Simulation summary

a neutral K atom interacting with a neutral Sn atom in vacuum (state: lowest found, energy reference: free atoms) was studied in scalar-relativistic LDA (remark: not checked against measurements), where its potential energy of interaction with the atoms 1.2 Å apart equals 72.53 eV, its potential energy of interaction with the atoms 1.3 Å apart equals 49.82 eV, its potential energy of interaction with the atoms 1.4 Å apart equals 34.15 eV, its potential energy of interaction with the atoms 1.5 Å apart equals 23.40 eV, its potential energy of interaction with the atoms 1.6 Å apart equals 16.05 eV and its potential energy of interaction with the atoms 1.8 Å apart equals 7.554 eV. Within transition-state theory on optB88-vdW//r2SCAN+rVV10, the reaction Ru(tmm)(CO)3 → Ru(tmm)(CO)2* + CO* (Ru(tmm)(CO)3 = tricarbonyl(trimethylenemethane)ruthenium) at a full inhibitor layer of ethanol (bound by EtOH → C2H5O* + ½ H2; 4.7 per nm²) on clean copper (111) surface (at a gas pressure of 10 Pa, in a 1.48 nm² simulation cell) (remark: not checked against measurements; the inhibitors move aside, over an unknown barrier; the top may be a constrained point on the way into the layer; with estimated vibrations) is found to have an Arrhenius activation energy of the reaction from the adsorbed state at 250 °C of 1.47 eV, a lg(k/s⁻¹) for the reaction starting from the adsorbed state, 250 °C of -1.1, a base-10 logarithm of the reverse rate coefficient in s⁻¹ at 250 °C of 7.7 and a log10(forward TOF / s⁻¹) at 250 °C, without the back reaction of -10.9. Substitutional C on the O site in β-gallia (charge +4, on the O site with 3 Ga at 1.84 to 1.94 Å, atom: C with 3 O at 1.28 to 1.30 Å, part of the defect) was studied in HSE06 ΔSCF on r2SCAN geometries (remark: such values missed their lab check), where its C 1s core-level binding energy shift relative to interstitial C in charge state +4 equals -0.37 eV. Cu→Ru substitution (Cu in place of Ru) at the Σ3 (111)[1-10] symmetric tilt GB in CsCl-structure RuAl (solute coverage of one atom per 0.62 nm²) was studied in r2SCAN (remark: not checked against measurements), where its solute segregation energy to the energetically preferred site from a substitutional site in bulk RuAl (negative if bound) equals 0.17 eV. Within transition-state theory on optB88-vdW//r2SCAN+rVV10, the reaction [C5H7O2]* + Ru(dmbd)(CO)3 → [C5H7O2]Ru(dmbd)(CO)2* + CO (Ru(dmbd)(CO)3 = tricarbonyl(2,3-dimethylbutadiene)ruthenium) at a full inhibitor layer of acetylacetone (enol) (bound by Hacac + NH2* → C5H7O2* + NH3; 3.4 per nm²), less one molecule per cell, on amorphous Si3N4 with 4.3 NH2 and 4.3 NH per nm² (1.16 nm² cell, gas at 10 Pa) (remark: not checked against measurements; an unconfirmed saddle; its edge-sharing tetrahedra may be unusually reactive; one patch of a glass that a learned potential made; the slab has a lower form; with estimated vibrations) is found to have an Arrhenius activation energy of the reaction from the adsorbed state at 250 °C of 1.93 eV, a lg(k/s⁻¹) for the reaction starting from the adsorbed state, 250 °C of -4.4, a base-10 logarithm of the reverse rate coefficient in s⁻¹ at 250 °C of 7.5 and a decadic logarithm of the reaction probability per incident molecule at 250 °C of -13.6. Within LC-ωPBE-D3(BJ)/SMD//B3LYP-D4, the aqueous cleavage of the B-O bond of B(OH)2-OPO(OH)2 (a cluster model of borophosphosilicate glass) by water (3 further explicit waters, in pure water, associative path) (remark: this method missed its lab check) is found to have a Gibbs energy of activation at 25 °C taken as the largest increase from the reactants or any preceding minimum of 25.8 kJ/mol and a log10 of the reaction rate per bond in 1/s from the Eyring equation for pure water at 25 °C of 8.3. solid Co(acac)(tfac)2 (molecular crystal, P212121, Z = 4 (primitive cell)) was studied in r2SCAN-D4//rev-vdW-DF2 (remark: the same calculation in rev-vdW-DF2 missed its lab check on differences between like compounds), where its sublimation energy at 0 K without ZPE equals 126.3 kJ/mol, its ΔH_subl at 298 K (est., static energy less 2RT) equals 121.3 kJ/mol and its D4 dispersion contribution to the static sublimation energy equals 70.9 kJ/mol. Within transition-state theory on ωB97M-V, the gas-phase reaction AlCl3 + H2S → AlCl2(SH) + HCl (remark: not checked against measurements; the saddle lies below the separated products; the barrier from the reactants' complex may be much higher) is found to have a common logarithm of the pseudo-unimolecular rate constant in s⁻¹ at 200 °C with the co-reactant at 100 Pa of 1.0, a common logarithm of the pseudo-unimolecular rate constant in s⁻¹ at 300 °C with the co-reactant at 100 Pa of 1.4 and a common logarithm of the pseudo-unimolecular rate constant in s⁻¹ at 400 °C with the co-reactant at 100 Pa of 1.6. Within r2SCAN, the undissociated 60° dislocation in cubic indium monophosphide in F-43m (Burgers vector 1/2⟨110⟩, line along ⟨110⟩, glide plane (111), core structure: glide set, with a 5/7 ring and a single period, dipole array with cores 20 Å apart) (remark: the same calculation in HSE06 missed its lab check) is found to have a HOMO position above bulk Ev, both cores considered, bulk bandgap 1.03 eV of 0.22 eV and a lowest unoccupied level relative to the bulk VBM (over both cores, bulk band gap 1.03 eV) of 0.89 eV. Within r2SCAN, Hf0.5Zr0.5O2:(Al,Ta) in the polar Pca2₁ phase, on 6.25% and 6.25% of cation sites respectively (0 GPa, one Hf14Zr14Al2Ta2O64 quasirandom supercell, spatially uniform +P to −P switching, tetragonal pathway) (remark: not checked against measurements; the tetragonal structure is distorted) is found to have a transition-state energy for polarization switching, relative to the initial polar state of 37.0 meV per formula unit, a ΔE between final and initial polarization states, E_final − E_initial, with dopants kept on their original sites of 3.7 meV per formula unit and a half the switched polarization along c of 45.6 μC/cm2. gadolinium-doped tetragonal HfO2 (space group P42/nmc) with Gd on 6.25% of its cation sites and compensating vacancies on 1.56% of its O sites (film constrained in plane to the (001) net of the polar phase, biaxially strained by +1%, own lowest-energy orientation, alloy modeled by one Hf30Gd2O63 SQS) was studied in r2SCAN+rVV10 (remark: not checked against measurements; the tetragonal cell is distorted, and is tetragonal only on average), where its ⟨ε∞⟩ equals 4.49. Within PBE0-D3(BJ), gaseous Co(acac)(C2H4)2 (acac: acetylacetonato) (remark: a ground state's spin is unsure) is found to have a singlet energy relative to the triplet of 48.8 kJ/mol. Substitutional C on the O site in hexagonal lanthanum(III) oxide (charge -1, spin 1/2, on the O site with 6 La at a mean 2.73 Å, about D3d symmetry, nucleus: La with 6 O at 2.39 to 2.78 Å and 1 C at 2.73 Å, 2.73 Å from the atom with the most spin, mean of 6 alike) was studied in HSE06, where its spin density integrated over the atom's Voronoi cell equals 0.021 electrons, its l = 0 projected spin population in the atom's PAW sphere equals 0.001 electrons, its integrated p spin density inside the atomic PAW sphere equals 0.005 electrons, its d contribution to the site's PAW-sphere spin magnetisation equals 0.005 electrons and its f-orbital spin population in the atom's PAW sphere equals 0.004 electrons. polar orthorhombic (Pca21) Hf0.5Zr0.5O2 with Ge on 3.12% of the cation sites (stress-free, one quasi-random Zr16Hf15GeO64 cell, uniform polarization reversal with the polar and spacer layers swapping roles) was studied in r2SCAN+rVV10 (remark: not checked against measurements; another path to the same state is lower), where its transition-state energy for polarization switching, relative to the initial polar state equals 77.2 meV per formula unit. The reaction OH* + BuCCH → C6H9* + H2O (BuCCH = 1-hexyne) on OH-terminated amorphous HfO2 (6.7 OH nm⁻²) (at a gas pressure of 10 Pa, in a 1.19 nm² simulation cell) was studied in transition-state theory on rev-vdW-DF2//r2SCAN+rVV10 (remark: not checked against measurements; one patch of a glass that a learned potential made), where its kB T² d ln k_des/dT for the gaseous product at 250 °C equals 0.69 eV and its decadic logarithm of the rate constant for release of the gaseous product from the surface in s⁻¹ at 250 °C equals 10.0. the AlH(CH3) adsorbate on the NiAl(110) slab with mixed Al–Ni termination and a pre-existing adlayer of 8.5 CO units per nm² (0.94 nm² surface supercell) was studied in rev-vdW-DF2 (remark: the layer rearranges into a higher form than its reference, and a lower one may exist), where its net QTAIM charge on the adsorbate equals 1.09 e, its ΔΦ (after minus before adsorption) equals -0.35 eV and its highest unscaled harmonic adsorbate frequency ω_max equals 3021 cm⁻¹. The O–O interstitial–interstitial complex in cubic metallic rhodium in Fm-3m (supercell with 108 lattice sites) was studied in PBEsol on rescaled r2SCAN geometries (remark: not checked against measurements; the interaction reaches far, so further shells and periodic images may matter; only an order of magnitude, with no vibrational entropy), where its log10 of the equilibrium association constant K = [XY]/([X][Y]) in dilute solution at 100 °C (pair and free-solute concentrations per host atom) equals 4.0 and its log10 of the equilibrium association constant K = [XY]/([X][Y]) in dilute solution at 400 °C (pair and free-solute concentrations per host atom) equals 2.2. Within r2SCAN with semicore states, a Ga atom (bonded to 5 O at 1.89 to 2.09 Å) in amorphous gallium zinc oxide with an atomic Ga:Zn ratio of 5:1 (quenched structure 2, no defects) (remark: such values missed their lab check; a learned potential made the glass) is found to have a C_Q(⁷¹Ga) of -20.6 MHz. the electron-induced dipolar dissociation of gaseous MoOFCl into O⁻ and MoFCl⁺ was studied in B2GP-PLYP-D3(BJ)//ωB97X-D3(BJ) (remark: not checked against measurements), where its thermochemical threshold at 0 K equals 14.23 eV. Ti-doped polar orthorhombic HfO2 (Pca2₁) with Ti on 6.25% of cation sites (film constrained in plane to the (111) net of the polar phase, biaxially strained by -1%, own lowest-energy orientation, alloy modeled by one Hf30Ti2O64 SQS) was studied in r2SCAN+rVV10 (remark: not checked against measurements), where its shortest lattice parameter of the pseudocubic cell equals 4.978 Å, its second-longest pseudocubic lattice parameter equals 5.010 Å and its longest pseudocubic axis equals 5.198 Å. Si on Ga's site next to a vacancy of Ga in InGaZnO4 in P2/m (Ga and Zn ordered in rows, charge -1, spin 1/2, about C1 symmetry, nucleus: O with 3 In at 2.09 to 2.11 Å, 3.17 Å from the atom with the most spin) was studied in PBEsol on HSE06 geometries (remark: this charge is never the stable one), where its a_iso(¹⁷O) equals -6.21 MHz, its anisotropic ¹⁷O hyperfine coupling constant b (A∥ = a + 2b) equals -10.1 MHz, its e²qQ/h for ¹⁷O equals 2.27 MHz and its spin density integrated over the atom's Voronoi cell equals 0.067 electrons. Within transition-state theory on RPBE//r2SCAN+rVV10, the reaction PH3(g) → PH2* + H* (dissociative adsorption) at the two atoms of one dimer (bare Ge and bare Ge) on clean Ge(001)-(2×1) surface, εxx = εyy = −1.5% (surface cell area 2.48 nm²) (remark: r2SCAN+rVV10 missed its lab check on barriers) is found to have a common logarithm of the barrier-crossing frequency per free site, in s⁻¹, from the gas at 1 Torr and 300 °C of -2.5, a common logarithm of the barrier-crossing frequency per free site, in s⁻¹, from the gas at 1 Torr and 400 °C of -1.8, a common logarithm of the barrier-crossing frequency per free site, in s⁻¹, from the gas at 1 Torr and 500 °C of -1.3, a log10(k/s⁻¹) from the adsorbed state at 300 °C of 5.1, a log10(k/s⁻¹) from the adsorbed state at 400 °C of 6.2 and a log10(k/s⁻¹) from the adsorbed state at 500 °C of 7.0. atomic Si adsorbed on Ru(10-15) was studied in rev-vdW-DF2, where its net QTAIM charge on the adsorbate equals 0.29 e, its work function change upon adsorption at one adsorbate per 1.35 nm² equals 0.04 eV and its highest unscaled harmonic adsorbate frequency ω_max equals 294 cm⁻¹. Co at the Ru(0001)/Ti(0001) coincidence interface (area per solute 1.01 nm², surface cell ratio 16:13, relative rotation 13.9°, residual Ti strain 2.2% / 2.2%) was studied in PBEsol (remark: not checked against measurements; an idealized interface, with no sites tried inside the Ti), where its E_seg,min (from a bulk Ru substitutional site, negative if bound) equals -0.56 eV. Within r2SCAN+rVV10, a free-standing (011) slab of polar orthorhombic (Pca21) ZrO2 with 8 cation layers (polar c axis, +3% in-plane biaxial strain, unpassivated, face labels refer to the polarization before relaxation) (remark: not checked against measurements; the film left that phase as it relaxed, and what it became depends on the search) is found to have an average bond length d_avg of O coordinated to 3 metal atoms at the surface with negative polarization charge of 2.19 Å and a mean Bader charge qB of oxygen with 3 cation neighbours at the negatively polarised face of -1.32 e. B substituting for one Si atom at a depth of 2.5 Å in Si-terminated tetragonal MoSi2(112) was studied in r2SCAN+rVV10 on rescaled rev-vdW-DF2 geometries (remark: the same calculation in rev-vdW-DF2 missed its lab check on pure metals), where its substitutional impurity formation energy (μ_B set by gaseous BH3 minus 3/2 H2, μ_Si by bulk solid Si) equals 0.13 eV and its segregation energy ΔE_seg referenced to a like site 4.4 Å beneath the surface (negative values favour this site) equals -0.74 eV. Within ωB97M-V//ωB97X-D3(BJ), dissociative electron ionisation of an isolated NbO2 molecule into NbO⁺, atomic oxygen and 2 outgoing electrons (remark: not checked against measurements; unsure, as CCSD(T) disagrees) is found to have a thermochemical threshold at 0 K of 13.35 eV. Within scalar-relativistic Hartree-Fock, a neutral Ca atom interacting with a neutral Ga atom in vacuum (state: lowest found, energy reference: free atoms) (remark: not checked against measurements) is found to have a potential energy of interaction with the atoms 0.2 Å apart of 11425.5 eV, a potential energy of interaction with the atoms 0.25 Å apart of 6965.5 eV, a potential energy of interaction with the atoms 0.3 Å apart of 4495.5 eV, a potential energy of interaction with the atoms 0.35 Å apart of 3064.4 eV, a potential energy of interaction with the atoms 0.4 Å apart of 2189.6 eV and a potential energy of interaction with the atoms 0.45 Å apart of 1605.8 eV. The etch step (*O)3Si(OH) + HCl(g) → (*O)3SiCl + H2O(g) (HCl replacing OH) on amorphous SiO2 (4.1 OH/nm²) (one Si at the site coordinated before the step to O at 1.60, 1.63, 1.64 and 1.64 Å, 1.45 nm² simulation cell) was studied in rev-vdW-DF2//r2SCAN+rVV10 (remark: r2SCAN+rVV10 missed its lab check on barriers; one patch of a glass that a learned potential made; one site of one small amorphous model; the surface is metastable, as it has a lower form), where its E(TS) − E(adsorbed state) equals 1.07 eV, its energy of the TS referenced to the separated reactants equals 0.74 eV and its reverse activation energy from the adsorbed products equals 0.60 eV. an isolated Cu adatom on Co(0001) with 25% In in the top layer was studied in r2SCAN+rVV10 (remark: not checked against measurements; the added element's arrangement is assumed), where its Ea for hopping along the fast-diffusion direction equals 0.531 eV. Within r2SCAN+rVV10, the reaction SiMe2Cl2 → SiC2H6* + Cl* + Cl* (in which further bonds part too; SiMe2Cl2 = dichlorodimethylsilane) on clean tungsten (110) surface (1.13 nm² surface unit cell) is found to have a Bader charge on the reacting W atom in the transition state of 0.06 e, a Bader charge on the reacting Si atom in the transition state of 2.76 e and a Bader charge on the reacting Cl atom in the transition state of -0.80 e. Within PBE0-D3(BJ)//ωB97X-D3(BJ), the GeF(OH)2 + F⁺ + 2e⁻ channel in the electron ionization of gas-phase GeF2(OH)2 (remark: not checked against measurements) is found to have a thermochemical threshold at 0 K of 22.65 eV.